Simulation summary

* body-centered cubic Ta(110) slab, film 20.9 angstroms in thickness: r²SCAN near-Fermi-level density of states (DOS, window half-width ≈ 0.2 eV) 1.240 states/eV per atom
* TaNbC(11-20) slab (P3m1), film 7.8 angstroms in thickness: GGA-PBE near-Fermi-level density of states (DOS, window half-width ≈ 0.2 eV) 0.632 states/eV per atom
* Ti (Fm-3m), (001) surface, 6.2 Å film: GGA-PBEsol near-Fermi-level density of states (DOS, window half-width ≈ 0.2 eV) 2.350 states/eV per atom
* Fe3PtNi2(100) slab (Cmmm), film 7.3 angstroms in thickness: GGA-PBE near-Fermi-level density of states (DOS, window half-width ≈ 0.2 eV) 1.088 states/eV per atom, spin polarisation in the vicinity of the Fermi level -66.77 %, highest spin moment of any atom 3.029 μ_B
* VReSi4(100) slab (C2/m), film 15.4 angstroms in thickness: GGA-PBE near-Fermi-level density of states (DOS, window half-width ≈ 0.2 eV) 0.448 states/eV per atom
* SrHg (Pm-3m): GGA-PBEsol near-Fermi-level density of states (DOS, window half-width ≈ 0.2 eV) 0.682 states/eV per atom
* SrAlSi(11-20) slab (P-6m2), film 10.6 angstroms in thickness: WC near-Fermi-level density of states (DOS, window half-width ≈ 0.2 eV) 0.428 states/eV per atom
* Ru3Ga (P63/mmc): GGA-PBE near-Fermi-level density of states (DOS, window half-width ≈ 0.2 eV) 1.373 states/eV per atom, spin polarisation in the vicinity of the Fermi level 15.22 %, highest spin moment of any atom 0.240 μ_B